{"compound": "Mg2CdZnSe4", "space_group": "P4mm, No. 99", "method": "mBJ", "hole mass (harmonic mean over directions) [m_e]": 0.506}
{"compound": "Ga3AlAs3Sb", "space_group": "Amm2, No. 38", "method": "PBEsol", "remark": "doubtful: the gap is so narrow that the bands may be inverted", "hole mass (harmonic mean over directions) [m_e]": 0.068}
{"compound": "ZrSi4GeN8", "space_group": "I-4, No. 82", "system": "-0.8% (001) biaxial strain", "method": "r2SCAN", "remark": "doubtful", "hole mass (harmonic mean over directions) [m_e]": 1.991}
{"compound": "SiO2", "space_group": "P1, No. 1", "system": "-2% (001) biaxial strain", "method": "PBEsol", "remark": "doubtful", "hole mass (harmonic mean over directions) [m_e]": 5.774}
{"compound": "SiPCl", "space_group": "P1, No. 1", "system": "-0.8% uniaxial strain parallel to [001]", "method": "GLLB-SC", "hole mass (harmonic mean over directions) [m_e]": 0.515}
{"compound": "defect chalcopyrite CdIn2Te4", "space_group": "I-4, No. 82", "method": "LDA", "hole mass (harmonic mean over directions) [m_e]": 0.150}
{"compound": "AlB5P6", "space_group": "Cm, No. 8", "method": "GFN1-xTB (tight binding)", "hole mass (harmonic mean over directions) [m_e]": 0.343}
{"compound": "Zn2InAl3O8", "space_group": "R-3m, No. 166", "method": "LDA", "hole mass (harmonic mean over directions) [m_e]": 1.753}
{"compound": "HfTiO4", "space_group": "P21/m, No. 11", "method": "PBEsol", "remark": "doubtful", "hole mass (harmonic mean over directions) [m_e]": 1.131}
{"compound": "Al2O3", "space_group": "R-3, No. 148", "method": "PBE", "hole mass (harmonic mean over directions) [m_e]": 1.972}
{"compound": "Mg4TeSe3", "space_group": "P-43m", "method": "PBEsol", "hole mass (harmonic mean over directions) [m_e]": 0.463, "shear modulus (Hill average) [GPa]": 14.12, "Young's modulus (Hill average) [GPa]": 38.31, "elastic constant C11 [GPa]": 55.30, "elastic constant C12 [GPa]": 39.26}
{"compound": "SrPbAsI", "space_group": "R3m, No. 160", "method": "GLLB-SC", "hole mass (harmonic mean over directions) [m_e]": 0.739}